Simulation summary

Crystal & Symmetry & Method & Result \\
\hline
TiRh2Al & P4/mmm & HSEsol & theoretical band gap 0.00 eV \\
Sr2CoO2Cl2 & I4/mmm & optB86b-vdW & density of states within about 0.2 eV of the Fermi level 0.461 states/eV per atom; spin polarisation near the Fermi level -80.11 %; largest spin moment on one atom 1.994 μB \\